compound & space group & system & theory & remark & result \\
\hline
aluminium monoselenide & P6$_3$/mmc & (0001) slab & r2SCAN+rVV10 & - & ionization energy (IE) calculated with a semilocal XC functional 5.35 eV; electron affinity χ from a semilocal functional 4.09 eV \\
KAgZrSeS2 & P21/m & - & r²SCAN & - & high-frequency dielectric constant ε$_∞$ (r2SCAN) 6.34 \\
TiVSi & P-62m & - & GGA-PBEsol & - & magnetization M 0.2 μB/atom \\
YNiGe & I41md & - & r²SCAN & - & magnetization M 0.0 μB/atom \\
MgTaF$_7$ & Imma & (112) slab & r2SCAN+rVV10 & may be polar & surface energy σ 0.5 J/m2 \\
Na4Pd2Pt2InGa & P2/m & (001) surface & RPBE & on (001), C next to Na and Pt, O to Ga and Na & dissociative adsorption barrier of gas-phase CO$_2$ (RPBE) 0.63 eV; ΔE‡(CO$_2$* dissociation, RPBE) 1.63 eV; CO$_2$ dissociation TS energy (RPBE) 0.63 eV; RPBE dissociative adsorption energy of CO$_2$ (adjacent fragments) 0.19 eV \\
KTi3N4 & R-3m & - & r²SCAN & - & average surface energy of the equilibrium crystal shape 0.78 J/m2; dominant facet family's share of the equilibrium crystal shape (ECS) area 65 %; Wulff shape flatness 1.78; elongation of the Wulff shape 1; degree of sphericity of the equilibrium crystal habit 0.80; 5 nm particle formation energy -1.451 eV/atom \\
Mn$_2$PtAg & P4/mmm & - & r²SCAN & - & cell volume per atom 16 Å³/atom \\
La$_2$Rh & Pnnm & elements: metals & r²SCAN & another defect is cheaper & minimum site-exchange energy of two unlike atoms 3.80 eV \\
Mg$_2$Sc$_2$O$_5$ & Cmcm & hydrogen interstitial & r2SCAN, against HSE06's band edges & - & donor depth below E$_c$ 0.96 eV; acceptor CTL w.r.t. VBM 4.29 eV; min(E$_T$ − E$_V$, E$_C$ − E$_T$) for the deepest defect level 0.96 eV; formation energy of interstitial H⁺ with the Fermi level at the valence band maximum (H$_2$ gas reference) -1.86 eV \\
Ni$_2$AlSn$_2$ & P-3m1 & (0001) slab, no spin & GGA-PBEsol & - & surface energy σ 0.2 J/m2 \\
Li$_6$CaTe$_4$ & P4$_2$/nmc & - & HSE & - & computed smallest direct gap 3.38 eV \\